GW (G0W0 from PBE) predicts that CaCdZn2O4 (Amm2) has a theoretical VBM–CBM gap of 1.8 eV.
r2SCAN meta-GGA predicts that 2H-SiC (uniaxially strained by -1.5% along [112̄0], zero transverse strain) has a theoretical VBM–CBM gap of 2.5 eV. As measured, unstrained SiC (2H, P63mc) has a band gap of 3.2 eV.
HSE06 hybrid DFT predicts that cubic CsPbF₃ ([001] axis strained uniaxially by -1.5%) has a theoretical VBM–CBM gap of 3.6 eV.
HSE06 hybrid DFT gives ordered Al₁.₅Ga₀.₅BN₃ (P1) (cell parameters taken from Al₃InB₂N₆) a theoretical VBM–CBM gap of 5.4 eV.
vdW-DF2 predicts that CrNbS2Se2 (P2/m) (-2.4% uniaxial strain along [010]) has a theoretical VBM–CBM gap of 0.0 eV.
r²SCAN+rVV10 gives ordered Hg₀.₅Zn₀.₅S₀.₅Se₀.₅ (R3m) a theoretical VBM–CBM gap of 0.2 eV.
HSE06@PBE gives a sheet of GaSe (+3% uniaxial strain in its plane, at right angles to a shortest lattice vector, other dimensions held) a theoretical VBM–CBM gap of 2.2 eV.
LAK gives TaMo (Cmmm) a theoretical VBM–CBM gap of 0.0 eV.